Calculated properties

Q: What does PBEsol ΔSCF on r2SCAN+rVV10 geometries give for a C atom (bonded to 2 H, C and Zn; C-C 1.52 Å, C-Zn 2.07 Å) of intact adsorbed ZnEt2 on clean (10-10) surface of β-Si3N4 (coverage 0.76 per nm²) (remark: not checked against measurements; at best metastable, as a reacted form is lower)?
A: The core-level C 1s binding-energy shift relative to C bonded to 2 H, C and Zn in gaseous ZnEt2 is -0.13 eV.

Q: What does r2SCAN ΔSCF on r2SCAN+rVV10 geometries give for a C atom (in a molecule with no bond to the surface; bonded to H, 2 C and Ru; one of 10 alike) of intact adsorbed RuCp2 on hydroxylated α-Al2O3(0001), with 15.3 bridging OH per nm² (coverage 0.73 per nm²) (remark: not checked against measurements)?
A: The core-level C 1s binding-energy shift (relative to C bonded to H, 2 C and Ru in gaseous RuCp2) is -0.87 eV, the initial-state part of the C 1s shift (relative to C bonded to H, 2 C and Ru in gaseous RuCp2) is -0.19 eV and the final-state (screening) part of the C 1s shift (relative to C bonded to H, 2 C and Ru in gaseous RuCp2) is -0.68 eV.

Q: What does PBEsol ΔSCF on r2SCAN+rVV10 geometries give for a C atom (in C10H24N3W; bonded to N and 3 C; one of 2 alike) of the adsorbed product of the step W(NtBu)2(NMe2)2 → W(NtBu)2(NMe2)* + NMe2* on clean (100) surface of TiN (coverage 0.86 per nm²) (remark: not checked against measurements; the product may have lower forms; the hole is probably overscreened in this small cell; a charge-transfer final state, so the main line may lie higher)?
A: The core-level C 1s binding-energy shift (relative to C bonded to N and 3 C in gaseous W(NtBu)2(NMe2)2, after adding the adsorbate-free surface's work function) is -1.40 eV.

Q: What does RPBE ΔSCF on r2SCAN+rVV10 geometries give for a C atom (in C4H10AlO; bonded to 3 H and C; one of 2 alike) of the adsorbed product of the step AlMe2(OiPr) → AlMe(OiPr)* + Me* on clean Pt(111) surface (coverage 0.94 per nm²) (remark: not checked against measurements; the program warned about the relaxation's electronic state; the product may have lower forms)?
A: The core-level C 1s binding-energy shift (relative to C bonded to 3 H and C in gaseous AlMe2(OiPr), after adding the adsorbate-free surface's work function) is -0.68 eV.

Task: estimate the r2SCAN ΔSCF on r2SCAN+rVV10 geometries result for a C atom (bonded to H and 2 O, and to O of the surface) of intact adsorbed HCOOH on hydroxylated wurtzite ZnO(0001) with a bridging OH density of 5.6 × 10¹⁴ cm⁻² (coverage 0.92 per nm²) (remark: not checked against measurements; the slab has an unscreened polarization field; at best metastable, as a reacted form is lower; a bond of the surface opens).
Answer: ΔEb(C 1s) relative to the C site with bonds to H and 2 O in an isolated HCOOH molecule -3.37 eV, ΔEB^IS(C 1s) with respect to C bound to H and 2 O in gaseous HCOOH -1.14 eV and final-state relaxation contribution to the C 1s core-level binding-energy shift vs. gaseous HCOOH (C bonded to H and 2 O) -2.23 eV

Task: estimate the PBEsol ΔSCF on r2SCAN+rVV10 geometries result for a C atom (in C3H9Si; bonded to 3 H and Si; one of 3 alike) of reacted SiMe3Cl (split into C3H9Si (on O) and Cl (on Zr)) on pristine (001) facet of m-ZrO2 (coverage 0.93 per nm²) (remark: not checked against measurements; the surface is metastable, as it has a lower form; other products may be lower).
Answer: C 1s BE shift referenced to C attached to 3 H and one Si in chlorotrimethylsilane vapor -0.92 eV

Q: What does HSE06 ΔSCF on r2SCAN+rVV10 geometries give for a C atom (bonded to H and 2 C, and to Zn of the surface; one of 2 alike) of adsorbed InCp (with a ligand detached from its metal) on clean surface of InGaZnO4 in the amorphous phase (coverage 0.86 per nm²) (remark: not checked against measurements; one small patch, and a learned potential made the glass; partly dissociated, with a bond stretched by over 18%)?
A: The core-level C 1s binding-energy shift (relative to C bonded to H, 2 C and In in gaseous InCp) is 0.11 eV.

Task: estimate the r2SCAN ΔSCF on r2SCAN+rVV10 geometries result for a C atom (in C7H9MgO3; bonded to H, 2 C and Mg) of the adsorbed product of the step O-Mg(EtCp)* + O3 → O-Mg(EtCpO3)* (earlier: Mg(EtCp)2 binds at O-H and loses EtCp as EtCpH) on low-cristobalite SiO2 (101) facet terminated by single silanols at 4.9/nm² (coverage 0.61 per nm²) (remark: not checked against measurements; the product may have lower forms).
Answer: core-level C 1s binding-energy shift (relative to C bonded to H, 2 C and Mg in gaseous Mg(EtCp)2, C-C 1.42 Å, C-Mg 2.32 Å) -0.94 eV, initial-state part of the C 1s shift (relative to C bonded to H, 2 C and Mg in gaseous Mg(EtCp)2, C-C 1.42 Å, C-Mg 2.32 Å) -0.36 eV and final-state (screening) part of the C 1s shift (relative to C bonded to H, 2 C and Mg in gaseous Mg(EtCp)2, C-C 1.42 Å, C-Mg 2.32 Å) -0.58 eV

Q: What does HSE06 ΔSCF on r2SCAN+rVV10 geometries give for a C atom (bonded to 3 H and Al) of intact adsorbed AlMeCl2 on monoclinic HfO2(-111) hydroxylated to 2.3 bridged and 2.3 terminal OH groups/nm² (coverage 0.76 per nm²) (remark: not checked against measurements; a bond of the surface opens)?
A: The core-level C 1s binding-energy shift (relative to C bonded to 3 H and Al in gaseous AlMeCl2) is -2.59 eV.

Task: estimate the RPBE ΔSCF on r2SCAN+rVV10 geometries result for a C atom (bonded to 3 H and C) of intact adsorbed HNEtMe on bare Cu(111) (coverage 1.14 per nm²) (remark: not checked against measurements; the hole is probably overscreened in this small cell).
Answer: core-level C 1s binding-energy shift (relative to C bonded to 3 H and C in gaseous HNEtMe, after adding the adsorbate-free surface's work function) -0.98 eV

Q: What does RPBE ΔSCF on r2SCAN+rVV10 geometries give for a C atom (in C2H5; bonded to 3 H and C; one of 2 alike) of reacted GaEt3 (split into C2H5Ga (on Pd) and 2 × C2H5 (on Pd)) on clean Pd(111) surface (coverage 0.95 per nm²) (remark: not checked against measurements; other products may be lower)?
A: The C 1s core-level shift vs. C bonded to 3 H and C in gaseous TEGa (adsorbate-free surface work function added) is -1.20 eV.

Q: What does r2SCAN ΔSCF on r2SCAN+rVV10 geometries give for a C atom (bonded to N and 5 Ta of the surface) of reacted CF2 (split into C (on N and Ta) and 2 × F (on Ta)) on bare cubic TaN(100), distorted (coverage 0.65 per nm²) (remark: not checked against measurements; the thin slab distorts; the surface is metastable, as it has a lower form; the slab is probably too thin, so it may be 0.4 eV off; other products may be lower)?
A: The XPS chemical shift of C 1s vs. C bonded to 2 F in CF2(g) (adsorbate-free surface work function added) is -10.76 eV, the C 1s binding-energy shift excluding final-state relaxation, with the pre-adsorption surface work function added (reference: C bonded to 2 F in gas-phase CF2) is -4.79 eV and the final-state (FS) term of the C 1s CLS (ref. C bound to 2 F in CF2 gas, adsorbate-free surface WF added) is -5.97 eV.